Relaxed structures from a DFT study of these cases:
- a Si dangling bond (backed by three C) with N in place of the Si near the interface of nitrided SiO2 on the polar faces of 4H-SiC
- a Si dangling bond (backed by three C) near the interface of nitrided SiO2 on the polar faces of 4H-SiC

They can include metastable forms and reference structures, such as a clean host or a free molecule. Learned potentials proposed many of the starting structures, and made any amorphous part.

A periodic cell (C83H2N14O62Si121, charge +1, net moment 1 μB), relaxed in r2SCAN:
282
Lattice="11.0972 0 0 -0.4268 11.089 0 -0.4669 -0.38 26.8402" pbc="T T T"
C 7.989 0.703 0.547
C 2.029 2.06 0.716
C 3.289 7.288 0.695
C 0.212 7.948 0.687
C 10.133 2.94 0.799
C 6.345 6.515 0.756
N 5.008 1.379 0.927
C 1.219 5.058 0.867
N 8.378 8.787 0.889
N 5.409 9.567 0.868
N 2.453 10.251 0.945
N 10.546 10.972 0.901
N 7.098 3.608 0.975
N 4.196 4.285 0.976
N 9.254 5.824 1.01
Si 9.732 1.137 1.307
Si 6.685 1.903 1.35
Si 5.031 7.853 1.276
Si 1.997 8.551 1.329
Si 10.05 9.289 1.293
Si 7.107 10.009 1.251
Si 1.579 0.326 1.359
Si 3.76 2.589 1.361
Si 0.767 3.332 1.425
Si 8.781 4.135 1.43
Si 5.845 4.777 1.435
Si 2.948 5.515 1.426
Si 8.053 7.076 1.401
Si 4.142 10.759 1.359
Si -0.154 6.25 1.465
C 9.687 1.135 3.216
C 6.713 1.857 3.245
C 4.997 7.773 3.198
C 1.996 8.497 3.231
C 10.129 9.24 3.212
C 7.133 10.029 3.186
C 1.58 0.379 3.253
C 3.715 2.592 3.262
C 0.748 3.335 3.297
C 8.835 4.088 3.301
C 5.859 4.828 3.305
C 2.885 5.564 3.298
C -0.116 6.287 3.32
C 7.984 7.057 3.28
C 4.145 10.734 3.25
Si 8.842 10.488 3.841
Si 6.28 0.141 3.873
Si 3.29 0.871 3.888
Si 0.303 1.606 3.884
Si 8.41 2.354 3.888
Si 5.429 3.089 3.896
Si 2.456 3.829 3.912
Si 10.55 4.561 3.922
Si 7.56 5.328 3.918
Si 4.586 6.062 3.901
Si 1.594 6.787 3.906
Si 9.694 7.539 3.901
Si 6.703 8.298 3.853
Si 3.713 9.006 3.857
Si 0.726 9.739 3.87
C 6.279 0.139 5.78
C 3.292 0.875 5.787
C 0.303 1.609 5.783
C 8.415 2.352 5.788
C 5.435 3.092 5.791
C 2.45 3.835 5.802
C 10.551 4.57 5.808
C 7.561 5.324 5.804
C 4.583 6.062 5.794
C 1.59 6.791 5.803
C 9.693 7.538 5.794
C 6.699 8.283 5.767
C 3.714 9.005 5.771
C 0.733 9.738 5.774
C 8.841 10.482 5.755
Si 1.585 0.373 6.394
Si 9.693 1.112 6.391
Si 6.71 1.859 6.411
Si 3.729 2.6 6.408
Si 0.738 3.337 6.409
Si 8.836 4.085 6.406
Si 5.855 4.821 6.413
Si 2.878 5.564 6.412
Si -0.125 6.305 6.409
Si 7.983 7.05 6.404
Si 4.998 7.784 6.403
Si 2.012 8.514 6.415
Si 10.124 9.26 6.402
Si 7.133 10 6.391
Si 4.143 10.732 6.401
C 1.588 0.37 8.282
C 9.692 1.109 8.281
C 6.71 1.861 8.312
C 3.734 2.605 8.294
C 0.737 3.342 8.3
C 8.83 4.092 8.29
C 5.85 4.818 8.31
C 2.88 5.565 8.302
C -0.131 6.312 8.298
C 7.985 7.047 8.307
C 4.998 7.779 8.303
C 2.013 8.514 8.324
C 10.128 9.264 8.304
C 7.132 9.996 8.294
C 4.141 10.731 8.305
Si -0.111 -0.1 8.93
Si 7.99 0.627 8.928
Si 4.998 1.369 8.935
Si 2.035 2.084 8.891
Si 10.096 2.842 8.875
Si 7.134 3.59 8.936
Si 4.145 4.328 8.945
Si 1.166 5.1 8.899
Si 9.268 5.809 8.931
Si 6.275 6.543 8.918
Si 3.296 7.282 8.949
Si 0.3 8.025 8.95
Si 8.422 8.775 8.913
Si 5.422 9.501 8.918
Si 2.433 10.24 8.949
C 10.083 2.843 10.734
C -0.105 -0.089 10.842
C 7.99 0.622 10.847
C 4.992 1.368 10.839
C 2.042 2.078 10.76
C 7.138 3.589 10.841
C 1.166 5.119 10.77
C 6.279 6.539 10.822
C 8.428 8.783 10.816
C 5.416 9.491 10.825
C 4.147 4.331 10.861
C 9.265 5.812 10.861
C 3.298 7.277 10.877
C 0.293 8.025 10.868
C 2.428 10.236 10.868
Si 0.731 3.344 11.17
Si 9.711 1.144 11.444
Si 6.699 1.86 11.45
Si 7.977 7.068 11.391
Si 5.017 7.764 11.441
Si 7.12 9.977 11.407
Si 1.593 0.403 11.504
Si 3.704 2.604 11.468
Si 8.858 4.069 11.455
Si 5.863 4.812 11.471
Si 2.854 5.549 11.499
Si -0.122 6.291 11.503
Si 2.002 8.504 11.492
Si 10.135 9.289 11.468
Si 4.139 10.732 11.457
C 0.726 3.348 12.899
C 9.695 1.155 13.344
C 6.696 1.823 13.323
C 7.825 7.231 13.308
C 7.058 9.767 13.349
C 3.689 2.616 13.382
C 8.874 4.09 13.384
C 5.904 4.808 13.391
C 2.851 5.547 13.442
C 5.221 7.804 13.42
C 2.031 8.482 13.379
C 10.141 9.324 13.384
C 4.132 10.718 13.355
C 1.594 0.426 13.498
C -0.173 6.284 13.461
N 6.712 8.264 13.557
Si 0.353 1.843 13.921
Si 8.393 2.361 13.947
Si 2.219 3.753 13.915
Si -0.388 4.403 13.931
Si 7.606 5.384 13.938
Si 6.24 0.084 13.978
Si 3.33 0.897 14.018
Si 5.425 3.096 14.007
Si 9.626 7.651 13.983
Si 3.763 9 13.95
Si 8.797 10.496 13.957
Si 4.621 5.972 14.084
Si 1.562 6.752 14.1
Si 0.758 9.751 14.08
C 0.731 3.312 15.222
O 7.915 5.552 15.534
O 3.634 0.96 15.641
O 8.379 2.178 15.584
O 3.54 8.896 15.564
O 8.508 10.71 15.572
N 6.288 0.379 15.708
O 4.597 5.681 15.713
N 9.47 7.846 15.687
N 5.388 3.089 15.764
N 0.772 9.43 15.818
N 1.635 6.796 15.873
Si 7.908 0.741 16.213
Si 5.051 1.451 16.314
H 0.719 3.283 16.311
Si 2.164 8.428 16.307
Si 8.965 6.385 16.453
O 10.331 5.489 16.68
Si -0.602 8.815 16.711
Si 5.038 4.485 16.757
Si 0.597 6.269 17.186
O 6.154 5.159 17.728
O 0.022 7.703 17.722
O 7.91 0.852 17.787
O 3.93 3.928 17.84
O 8.206 6.814 17.779
O 2.609 8.417 17.832
O 9.804 9.754 17.821
O 4.902 1.509 17.925
O 1.141 5.66 18.604
Si 6.867 6.354 18.556
O 5.919 7.659 18.715
Si 4.001 2.59 18.774
O 0.259 0.706 18.881
O 2.516 2 18.98
Si 10.015 10.498 19.243
Si 7.611 0.369 19.297
O 6.01 10.333 19.329
O 2.045 10.427 19.339
Si 2.456 8.863 19.369
Si 1.719 0.755 19.592
O 8.986 -0.28 19.795
Si 5.516 8.835 19.764
O 7.437 5.811 19.955
Si 0.676 6.375 20.035
O 3.926 8.795 20.021
O 7.416 1.725 20.148
O 10.137 6.213 20.117
O 1.416 7.84 20.086
O 4.639 2.808 20.228
O -0.369 9.821 20.569
Si 8.808 5.512 20.767
O 8.93 3.884 20.864
O 1.451 0.854 21.199
O 6.22 8.446 21.157
Si 7.924 2.702 21.351
O 1.196 5.653 21.392
Si 5.134 2.613 21.755
Si 0.221 10.67 21.848
O 6.555 3.38 21.914
O 5.441 1.067 22.158
O 8.582 6.126 22.233
O 7.599 10.42 22.167
O 8.658 1.83 22.505
Si 6.608 9.202 22.517
O 10.532 0.044 22.783
O 3.987 3.117 22.757
O 1.265 9.888 22.81
Si 8.975 0.322 23.01
Si 1.299 5.781 22.999
O 5.314 9.806 23.265
O 2.355 6.92 23.443
Si 5.28 0.235 23.54
O 1.834 4.37 23.548
Si 7.733 6.603 23.502
O 7.343 8.156 23.458
O 6.4 5.698 23.668
O -0.094 6.129 23.732
O 3.718 0.222 23.871
Si 3.186 3.659 24.041
Si 2.04 10.35 24.166
O 8.623 0.007 24.576
O 4.595 7.313 24.703
O 6.138 0.871 24.781
O 4.201 4.676 24.786
Si 5.3 5.856 24.831
O 8.638 6.528 24.819
Si 2.998 7.519 24.792
O 2.58 9.054 24.942
O 1.508 0.125 25.131
O 2.65 2.531 25.07
Si 10.132 6.049 25.094
O -0.053 2.152 25.207
O 8.271 2.368 25.349
Si 7.601 0.866 25.512
O 9.992 4.467 25.462
Si 1.425 1.649 25.678
Si 9.737 2.909 25.817
O 2.528 6.694 26.12
O -0.282 7.144 26.119
O 6.137 5.854 26.209
H 0.796 4.684 26.617

A periodic cell (C83H2N14O62Si121, charge +2), relaxed in r2SCAN:
282
Lattice="11.0972 0 0 -0.4268 11.089 0 -0.4669 -0.38 26.8402" pbc="T T T"
C 7.988 0.701 0.546
C 2.028 2.058 0.716
C 3.287 7.285 0.691
C 0.211 7.945 0.683
C 10.131 2.938 0.797
C 6.343 6.512 0.754
N 5.007 1.376 0.929
C 1.218 5.055 0.868
N 8.377 8.785 0.891
N 5.408 9.566 0.87
N 2.452 10.249 0.947
N 10.545 10.97 0.903
N 7.097 3.606 0.977
N 4.195 4.282 0.978
N 9.252 5.822 1.012
Si 7.106 10.009 1.244
Si 9.73 1.136 1.302
Si 6.684 1.9 1.346
Si 5.03 7.851 1.27
Si 1.996 8.55 1.326
Si 10.049 9.288 1.287
Si 1.579 0.325 1.355
Si 3.757 2.586 1.356
Si 0.766 3.329 1.422
Si 8.78 4.132 1.426
Si 5.844 4.774 1.432
Si 2.946 5.512 1.423
Si 8.052 7.074 1.397
Si 4.141 10.757 1.355
Si -0.155 6.247 1.461
C 9.686 1.133 3.216
C 6.712 1.855 3.246
C 4.995 7.771 3.197
C 1.994 8.495 3.231
C 10.128 9.237 3.213
C 7.132 10.027 3.187
C 1.579 0.377 3.253
C 3.714 2.59 3.262
C 0.747 3.332 3.296
C 8.834 4.086 3.302
C 5.858 4.825 3.306
C 2.883 5.561 3.298
C -0.117 6.285 3.32
C 7.983 7.055 3.281
C 4.144 10.732 3.251
Si 6.701 8.296 3.846
Si 8.841 10.487 3.835
Si 6.279 0.139 3.868
Si 3.288 0.869 3.884
Si 0.302 1.604 3.881
Si 8.409 2.352 3.884
Si 5.427 3.086 3.893
Si 2.454 3.827 3.909
Si 10.549 4.559 3.918
Si 7.559 5.325 3.913
Si 4.584 6.06 3.896
Si 1.593 6.784 3.902
Si 9.694 7.536 3.896
Si 3.712 9.004 3.853
Si 0.725 9.738 3.866
C 6.277 0.137 5.782
C 3.291 0.873 5.788
C 0.301 1.608 5.784
C 8.413 2.351 5.789
C 5.433 3.09 5.792
C 2.448 3.833 5.803
C 10.549 4.568 5.808
C 7.559 5.321 5.806
C 4.581 6.06 5.796
C 1.588 6.789 5.803
C 9.692 7.536 5.795
C 6.697 8.281 5.769
C 3.712 9.003 5.772
C 0.731 9.736 5.775
C 8.84 10.48 5.756
Si 1.583 0.372 6.391
Si 9.692 1.112 6.386
Si 6.709 1.858 6.407
Si 3.727 2.599 6.405
Si 0.737 3.335 6.406
Si 8.836 4.083 6.401
Si 5.853 4.819 6.407
Si 2.875 5.562 6.408
Si -0.126 6.301 6.405
Si 7.982 7.047 6.394
Si 4.995 7.782 6.394
Si 2.01 8.511 6.411
Si 10.123 9.258 6.395
Si 7.132 9.999 6.381
Si 4.141 10.73 6.395
C 1.587 0.369 8.281
C 9.69 1.107 8.282
C 6.708 1.859 8.313
C 3.732 2.603 8.294
C 0.735 3.341 8.301
C 8.827 4.09 8.291
C 5.848 4.815 8.312
C 2.878 5.564 8.302
C -0.134 6.31 8.299
C 7.983 7.044 8.31
C 4.996 7.778 8.307
C 2.011 8.512 8.325
C 10.127 9.262 8.306
C 7.131 9.994 8.297
C 4.138 10.731 8.306
Si -0.112 -0.099 8.927
Si 7.989 0.628 8.92
Si 4.995 1.37 8.933
Si 2.032 2.084 8.889
Si 10.095 2.842 8.874
Si 7.132 3.587 8.935
Si 4.141 4.325 8.942
Si 1.164 5.097 8.898
Si 9.268 5.805 8.924
Si 6.273 6.538 8.904
Si 3.292 7.279 8.942
Si 0.299 8.022 8.947
Si 8.422 8.773 8.898
Si 5.418 9.503 8.903
Si 2.429 10.239 8.946
C 10.08 2.842 10.734
C -0.106 -0.089 10.84
C 4.989 1.368 10.838
C 2.039 2.078 10.76
C 7.136 3.585 10.842
C 1.164 5.119 10.771
C 6.277 6.535 10.829
C 8.428 8.779 10.825
C 5.415 9.493 10.832
C 7.989 0.621 10.852
C 4.142 4.329 10.86
C 9.263 5.809 10.867
C 3.296 7.276 10.881
C 0.293 8.023 10.867
C 2.424 10.235 10.866
Si 0.729 3.344 11.171
Si 9.714 1.145 11.444
Si 7.976 7.061 11.359
Si 5.013 7.764 11.41
Si 7.122 9.977 11.373
Si 1.591 0.405 11.503
Si 6.692 1.858 11.451
Si 3.698 2.603 11.469
Si 8.855 4.062 11.457
Si 5.856 4.8 11.47
Si 2.85 5.545 11.501
Si -0.121 6.291 11.506
Si 1.999 8.506 11.492
Si 10.146 9.292 11.466
Si 4.129 10.739 11.456
C 0.72 3.35 12.901
C 9.692 1.153 13.342
C 6.692 1.815 13.322
C 7.79 7.264 13.328
C 3.683 2.616 13.382
C 8.868 4.087 13.385
C 5.896 4.798 13.388
C 2.848 5.548 13.442
C 5.254 7.816 13.435
C 2.033 8.481 13.375
C 10.148 9.326 13.377
C 7.041 9.721 13.372
C 4.122 10.722 13.351
C 1.59 0.428 13.496
C -0.179 6.285 13.462
N 6.709 8.265 13.528
Si 0.352 1.844 13.924
Si 2.213 3.752 13.92
Si -0.393 4.402 13.939
Si 7.591 5.369 13.933
Si 3.757 9.008 13.946
Si 6.22 0.086 13.984
Si 3.32 0.901 14.021
Si 8.387 2.355 13.951
Si 5.418 3.087 14.014
Si 9.638 7.662 13.986
Si 8.81 10.496 13.952
Si 4.616 5.952 14.089
Si 1.559 6.753 14.106
Si 0.766 9.754 14.083
C 0.726 3.311 15.226
O 7.914 5.582 15.515
O 3.624 0.958 15.641
O 8.373 2.169 15.584
O 3.551 8.875 15.556
O 8.477 10.697 15.553
N 6.274 0.374 15.707
O 4.596 5.674 15.712
N 9.471 7.859 15.682
N 5.383 3.085 15.766
N 0.781 9.428 15.813
N 1.635 6.794 15.872
Si 7.894 0.736 16.218
Si 5.038 1.449 16.323
H 0.715 3.28 16.315
Si 2.17 8.421 16.311
Si 8.965 6.398 16.454
O 10.326 5.495 16.665
Si -0.595 8.824 16.712
Si 5.039 4.482 16.768
Si 0.594 6.267 17.189
O 6.163 5.161 17.718
O 0.018 7.703 17.715
O 7.901 0.84 17.787
O 3.932 3.927 17.845
O 8.199 6.826 17.771
O 2.613 8.418 17.832
O 9.813 9.771 17.81
O 4.895 1.507 17.929
O 1.137 5.657 18.601
Si 6.866 6.357 18.56
O 5.912 7.656 18.716
Si 3.998 2.59 18.787
O 0.254 0.715 18.889
O 2.513 2.002 18.985
Si 10.016 10.502 19.246
Si 7.606 0.362 19.305
O 6.003 10.33 19.331
O 2.039 10.428 19.329
Si 2.453 8.865 19.372
Si 1.717 0.756 19.599
Si 5.511 8.831 19.771
O 8.555 10.795 19.789
O 7.442 5.807 19.949
Si 0.675 6.371 20.039
O 3.921 8.794 20.025
O 7.42 1.722 20.147
O 10.137 6.21 20.114
O 1.411 7.838 20.078
O 4.644 2.809 20.233
O -0.367 9.819 20.565
Si 8.81 5.508 20.769
O 8.933 3.882 20.863
O 1.456 0.847 21.205
O 6.218 8.441 21.159
Si 7.928 2.699 21.353
O 1.2 5.651 21.392
Si 5.139 2.611 21.761
O 6.56 3.377 21.916
Si 0.222 10.662 21.851
O 5.441 1.064 22.16
O 8.582 6.126 22.232
O 7.595 10.42 22.165
O 8.664 1.827 22.505
Si 6.606 9.199 22.519
O 10.531 0.033 22.783
O 3.992 3.117 22.762
O 1.264 9.878 22.812
Si 8.975 0.317 23.008
Si 1.304 5.778 22.999
O 5.311 9.802 23.267
O 2.362 6.915 23.443
Si 5.277 0.231 23.54
Si 7.733 6.603 23.501
O 7.345 8.156 23.46
O 1.835 4.367 23.55
O 6.4 5.698 23.669
O -0.089 6.129 23.731
O 3.715 0.218 23.872
Si 3.188 3.658 24.044
Si 2.039 10.344 24.168
O 8.622 0.005 24.576
O 4.598 7.312 24.719
O 6.134 0.868 24.783
O 4.201 4.675 24.793
Si 5.302 5.852 24.832
O 8.639 6.527 24.819
Si 2.999 7.517 24.792
O 2.578 9.05 24.949
O 1.507 0.12 25.134
O 2.652 2.529 25.075
Si 10.133 6.048 25.089
O -0.054 2.149 25.207
O 8.268 2.368 25.35
Si 7.599 0.866 25.505
O 9.993 4.467 25.466
Si 1.425 1.646 25.673
Si 9.736 2.908 25.812
O 2.524 6.69 26.121
O -0.281 7.142 26.12
O 6.142 5.846 26.212
H 0.795 4.681 26.617

A periodic cell (C83H2N14O62Si121, charge +3, net moment 1 μB), relaxed in r2SCAN:
282
Lattice="11.0972 0 0 -0.4268 11.089 0 -0.4669 -0.38 26.8402" pbc="T T T"
C 7.984 0.706 0.542
C 2.022 2.06 0.714
C 6.321 6.51 0.743
C 3.267 7.257 0.652
C 0.226 7.922 0.656
C 10.124 2.941 0.793
N 5.003 1.38 0.927
C 1.207 5.046 0.862
N 8.383 8.788 0.893
N 5.404 9.575 0.868
N 2.453 10.261 0.946
N 10.543 10.973 0.903
N 7.088 3.61 0.973
N 4.185 4.278 0.976
N 9.24 5.827 1.009
Si 7.108 10.022 1.242
Si 9.72 1.144 1.3
Si 6.679 1.903 1.345
Si 5.032 7.881 1.285
Si 1.998 8.59 1.337
Si 10.047 9.306 1.293
Si 1.573 0.338 1.356
Si 3.749 2.583 1.359
Si 0.756 3.323 1.423
Si 8.77 4.131 1.426
Si 5.831 4.767 1.436
Si 2.933 5.487 1.428
Si 8.051 7.083 1.405
Si 4.142 10.774 1.36
Si -0.164 6.23 1.463
C 9.684 1.133 3.212
C 6.709 1.857 3.243
C 4.985 7.772 3.19
C 1.998 8.492 3.219
C 10.131 9.233 3.207
C 7.129 10.028 3.181
C 1.578 0.379 3.252
C 3.71 2.591 3.261
C 0.742 3.332 3.295
C 8.828 4.087 3.298
C 5.851 4.826 3.304
C 2.877 5.56 3.295
C -0.122 6.285 3.314
C 7.973 7.055 3.28
C 4.142 10.736 3.251
Si 8.836 10.492 3.837
Si 6.277 0.145 3.873
Si 3.286 0.873 3.891
Si 0.297 1.606 3.885
Si 8.404 2.354 3.887
Si 5.422 3.086 3.897
Si 2.448 3.823 3.914
Si 10.543 4.556 3.921
Si 7.553 5.322 3.917
Si 4.577 6.057 3.9
Si 1.587 6.78 3.903
Si 9.69 7.534 3.901
Si 6.7 8.302 3.853
Si 3.712 9.016 3.864
Si 0.722 9.746 3.871
C 6.276 0.138 5.78
C 3.288 0.874 5.788
C 0.299 1.607 5.782
C 8.411 2.35 5.787
C 5.43 3.09 5.792
C 2.444 3.833 5.802
C 10.546 4.568 5.805
C 7.554 5.321 5.804
C 4.577 6.061 5.793
C 1.585 6.79 5.798
C 9.687 7.535 5.791
C 6.692 8.281 5.766
C 3.709 9.004 5.772
C 0.729 9.734 5.772
C 8.838 10.479 5.751
Si 1.582 0.373 6.395
Si 9.689 1.112 6.39
Si 6.707 1.859 6.412
Si 3.724 2.6 6.41
Si 0.734 3.335 6.41
Si 8.832 4.083 6.405
Si 5.849 4.818 6.412
Si 2.872 5.561 6.412
Si -0.13 6.3 6.409
Si 7.978 7.045 6.4
Si 4.992 7.781 6.4
Si 2.007 8.51 6.417
Si 10.119 9.256 6.399
Si 7.129 9.999 6.386
Si 4.139 10.732 6.402
C 1.584 0.368 8.28
C 9.688 1.106 8.281
C 6.705 1.859 8.313
C 3.729 2.603 8.294
C 0.732 3.34 8.299
C 8.824 4.09 8.291
C 5.845 4.815 8.311
C 2.874 5.564 8.301
C -0.137 6.309 8.297
C 7.98 7.044 8.309
C 4.993 7.777 8.307
C 2.008 8.511 8.324
C 10.125 9.262 8.304
C 7.129 9.994 8.296
C 4.136 10.731 8.307
Si -0.114 -0.1 8.93
Si 7.986 0.628 8.923
Si 4.992 1.37 8.937
Si 2.03 2.084 8.892
Si 10.092 2.841 8.876
Si 7.129 3.587 8.938
Si 4.137 4.324 8.946
Si 1.161 5.096 8.9
Si 9.265 5.804 8.928
Si 6.27 6.537 8.908
Si 3.289 7.279 8.946
Si 8.42 8.772 8.901
Si 5.416 9.503 8.907
Si 2.426 10.239 8.95
Si 0.297 8.021 8.95
C 10.078 2.842 10.734
C -0.109 -0.09 10.839
C 4.986 1.368 10.838
C 2.036 2.078 10.76
C 7.133 3.585 10.842
C 1.161 5.119 10.771
C 6.274 6.535 10.83
C 8.426 8.778 10.825
C 5.413 9.493 10.832
C 7.987 0.62 10.853
C 4.139 4.329 10.86
C 9.26 5.809 10.868
C 3.294 7.276 10.882
C 0.29 8.022 10.866
C 2.422 10.235 10.866
Si 0.726 3.344 11.174
Si 9.712 1.145 11.446
Si 7.973 7.06 11.358
Si 5.011 7.764 11.408
Si 7.121 9.977 11.371
Si 1.588 0.405 11.507
Si 6.689 1.858 11.454
Si 3.695 2.603 11.472
Si 8.852 4.061 11.46
Si 5.853 4.798 11.473
Si 2.847 5.544 11.504
Si -0.123 6.291 11.509
Si 1.997 8.506 11.494
Si 10.145 9.292 11.468
Si 4.126 10.74 11.46
C 0.717 3.35 12.902
C 9.69 1.153 13.342
C 6.69 1.814 13.324
C 7.783 7.267 13.331
C 3.68 2.616 13.383
C 8.866 4.086 13.386
C 5.893 4.796 13.388
C 2.846 5.548 13.443
C 5.255 7.817 13.439
C 2.031 8.481 13.375
C 10.147 9.326 13.377
C 7.037 9.715 13.377
C 4.119 10.723 13.352
C 1.587 0.428 13.496
C -0.181 6.285 13.462
N 6.706 8.265 13.521
Si 0.35 1.844 13.926
Si 2.21 3.751 13.922
Si -0.395 4.402 13.942
Si 7.586 5.365 13.935
Si 3.754 9.011 13.948
Si 6.214 0.087 13.989
Si 3.317 0.902 14.024
Si 8.384 2.354 13.954
Si 5.415 3.085 14.018
Si 9.639 7.664 13.989
Si 8.812 10.497 13.954
Si 4.613 5.948 14.093
Si 1.558 6.754 14.108
Si 0.765 9.755 14.085
C 0.724 3.31 15.228
O 7.91 5.587 15.513
O 3.622 0.958 15.643
O 8.371 2.168 15.585
O 3.551 8.873 15.555
O 8.471 10.695 15.551
N 6.271 0.375 15.71
O 4.596 5.674 15.714
N 9.468 7.859 15.682
N 5.381 3.085 15.768
N 0.779 9.427 15.813
N 1.636 6.795 15.871
Si 7.891 0.736 16.221
Si 5.035 1.449 16.327
H 0.712 3.278 16.317
Si 2.169 8.422 16.312
Si 8.965 6.396 16.454
O 10.328 5.493 16.656
Si -0.598 8.824 16.714
Si 5.039 4.482 16.772
Si 0.594 6.266 17.185
O 6.165 5.16 17.722
O 0.016 7.701 17.715
O 7.901 0.84 17.79
O 3.931 3.929 17.847
O 8.206 6.816 17.777
O 2.612 8.421 17.833
O 9.806 9.769 17.81
O 4.893 1.508 17.933
O 1.136 5.655 18.596
Si 6.869 6.356 18.563
O 5.919 7.658 18.716
Si 3.997 2.592 18.789
O 0.261 0.708 18.887
O 2.515 2.004 18.996
Si 10.016 10.5 19.244
Si 7.609 0.364 19.308
O 6.007 10.332 19.339
O 2.047 10.428 19.342
Si 2.457 8.865 19.374
Si 1.719 0.755 19.602
Si 5.515 8.831 19.77
O 8.559 10.802 19.797
O 7.442 5.815 19.96
Si 0.678 6.371 20.03
O 3.925 8.788 20.027
O 10.141 6.214 20.122
O 1.417 7.834 20.081
O 7.421 1.724 20.153
O 4.647 2.817 20.235
O -0.368 9.811 20.563
Si 8.813 5.513 20.771
O 8.935 3.888 20.872
O 1.45 0.843 21.209
O 6.219 8.438 21.162
Si 7.933 2.701 21.356
O 1.206 5.641 21.383
Si 5.143 2.611 21.759
Si 0.218 10.656 21.845
O 6.564 3.371 21.93
O 5.427 1.06 22.159
O 8.593 6.131 22.242
O 7.581 10.431 22.171
O 8.675 1.831 22.508
Si 6.6 9.205 22.517
O 10.529 0.018 22.787
O 4.002 3.122 22.769
O 1.261 9.873 22.814
Si 8.977 0.319 23.005
Si 1.314 5.77 22.982
O 5.301 9.796 23.271
O 2.372 6.912 23.432
Si 5.271 0.228 23.537
Si 7.743 6.621 23.501
O 7.341 8.168 23.468
O 1.841 4.371 23.56
O 6.414 5.708 23.683
O -0.07 6.137 23.732
O 3.713 0.21 23.892
Si 3.194 3.656 24.045
Si 2.026 10.348 24.166
O 8.628 0.014 24.579
O 4.59 7.313 24.745
O 6.13 0.868 24.781
O 4.2 4.682 24.804
Si 5.304 5.853 24.828
O 8.656 6.558 24.825
Si 2.998 7.533 24.766
O 2.547 9.045 24.963
O 1.496 0.122 25.138
O 2.654 2.532 25.081
Si 10.139 6.043 25.069
O -0.055 2.162 25.206
O 8.26 2.379 25.35
Si 7.595 0.872 25.494
O 9.99 4.476 25.469
Si 1.422 1.65 25.669
Si 9.731 2.911 25.806
O 2.526 6.686 26.125
O -0.258 7.164 26.114
O 6.138 5.868 26.221
H 0.786 4.663 26.612
